DFT results

* Ti2AlN in P63/mmc: r²SCAN (remark: not checked against measurements) product ρλ of resistivity and mean free path (constant mean free path, along a) 13.5 ×10⁻¹⁶ Ω m², product ρλ of resistivity and mean free path (constant mean free path, along c) 14.3 ×10⁻¹⁶ Ω m², product ρλ of resistivity and mean free path (constant mean free path, averaged over directions) 13.8 ×10⁻¹⁶ Ω m²
* amorphous SiO2 with 4.1 OH/nm², band of the antisymmetric N-C stretch of CH3 bonded to N (mixed with the rock of CH3 bonded to N; one mode per cell) at the reacting site after the step O-H* + O-Hf(C5H5)(NMe2)2* → (O)2Hf(C5H5)(NMe2)* + HNMe2 (earlier: HfCp(NMe2)3 binds at O-H and loses NMe2 as HNMe2), cell covering 1.5 square nanometres: GGA-PBEsol (remark: one small patch, and a learned potential made the glass; the product may have lower forms) mean length of the stretching bonds 1.460 Å
* a-HfSiO4, reaction Si-O + H2O → Si-OH + H-O of one molecule with one Si-O bond, at one 1.59 Å bond picked for a low transition state, with the attacked Si bonded to 4 O, and the leaving O to 1 Si and 1 Hf at an angle of 117° to the bond, at the transition state: r2SCAN+rVV10 (remark: a learned potential made the glass; other bonds change too; the attacked bond doesn't fully break) Bader charge of the attacked Si 3.24 e, Bader charge of the leaving O -1.44 e, Bader charge of the molecule's O -1.31 e, Bader charge of the transferred H 0.70 e
* wurtzite GaN, (Ge_Ga + V_Ga) complex, charge -1, spin 1/2, about Cs symmetry, nucleus: N with 4 Ga at 1.94 to 1.97 Å, 2.97 Å from the atom with the most spin: HSE isotropic ¹⁴N hyperfine coupling a 4.86 MHz, axial ¹⁴N hyperfine coupling b (A∥ = a + 2b) 2.16 MHz, quadrupole coupling eQVzz/h of ¹⁴N 0.13 MHz, field-gradient asymmetry η 0.46, net spin on the atom (in its Voronoi cell) 0.037 electrons, net s spin on the atom (in its PAW sphere) 0.002 electrons